DFT results

| Formula | Symmetry | Case | Method | Remark | Result |
|---|---|---|---|---|---|
| ZnCd2Hg2Se5 | I-4m2 | (1110) facet, ZnCd2Hg2Se5-terminated, with ZnCd2Hg2Se5 beneath, from the bulk band edges | HSE06 | - | valence band maximum below the vacuum level 5.90 eV |
| GaAs | - | interstitial bromine diffusion, q = +1 | CCSD(T) embedded in RPA+ | not checked against measurements | energy barrier for migration in three dimensions 1.11 eV |
| ZnLaB5O10 | P21/c | (001) facet, terminated by BO (out of BO2), with O (out of BO2) and B beneath | r2SCAN | - | outward displacement of the outermost B atoms relative to the slab centre -0.75 Å; outward displacement of the outermost O atoms relative to the slab centre 0.00 Å |
| BiI3 | P-31m | copper interstitial (Cu_i) | r2SCAN+rVV10 with HSE06 band edges | - | (2+/1+) defect level above the top of the valence band 0.57 eV; (2+/1+) defect level below the bottom of the conduction band 2.31 eV; (1+/0) defect level above the top of the valence band 2.32 eV; (1+/0) defect level below the bottom of the conduction band 0.57 eV; (0/1-) defect level above the top of the valence band 2.56 eV; (0/1-) defect level below the bottom of the conduction band 0.32 eV |
| C13H11ClCuN3 | Cmc21 | electron trapped by its own lattice distortion | r2SCAN+rVV10 | no self-trapped carrier was found | polaron binding energy 0.00 eV |
| BaTi5O11 | P21/c | interstitial Ti, in the growth that favours it most | r2SCAN with HSE06 band edges | further charges may be stable | charge-state +4 formation energy (EF at the VB maximum) -13.77 eV; charge-state +3 formation energy (EF at the VB maximum) -10.40 eV; charge-state +2 formation energy (EF at the VB maximum) -6.70 eV; charge-state +1 formation energy (EF at the VB maximum) -3.01 eV; charge-state 0 formation energy (EF at the VB maximum) 0.74 eV |
| chalcopyrite SnCdAs2 | - | holmium on the cadmium site (Ho_Cd) | HSE06 | 4f levels left out | (1+/0) defect level above the top of the valence band 0.28 eV; (1+/0) defect level below the bottom of the conduction band 0.00 eV |
| Ca2Cu2Al3 | C2/m | (001) surface, ending in Cu over Ca | r2SCAN | - | electron work function 2.90 eV |
| Sr3Ga3SbSi2O14 | P321 | Sr vacancy | r2SCAN with HSE06 band edges | - | emission linewidth at 300 K for electron capture by the -1 charge state 0.75 eV |
| Cs2Te2 | Pbam | arsenic on the tellurium site (As_Te) | r2SCAN+rVV10 with HSE06 band edges | - | zero-phonon line for hole capture in charge state -1 0.93 eV; lattice relaxation energy for hole capture by the -1 charge state 0.31 eV; avg. phonon energy (h⁺ capture at q = -1) 12 meV; Huang–Rhys factor S (lower bound, hole capture, q = -1) 25.4; classical barrier for nonradiative hole capture in charge state -1 0.31 eV; free-to-bound emission peak (radiative hole capture, initial q = -1) 0.62 eV |
| double perovskite MoFeCa2O6 | - | (001) facet, terminated by 2 O, with FeMo beneath, from the bulk band edges | r2SCAN+U | - | electron affinity χ 3.90 eV |
| CuAu-ordered Ga0.5Al0.5N | P-4m2 | nitrogen-on-aluminum antisite (N_Al) | r2SCAN with HSE06 band edges | - | (2+/1+) defect level above the top of the valence band 1.06 eV; (2+/1+) defect level below the bottom of the conduction band 3.11 eV; (1+/0) defect level above the top of the valence band 2.29 eV; (1+/0) defect level below the bottom of the conduction band 1.87 eV; (0/1-) defect level above the top of the valence band 2.52 eV; (0/1-) defect level below the bottom of the conduction band 1.65 eV |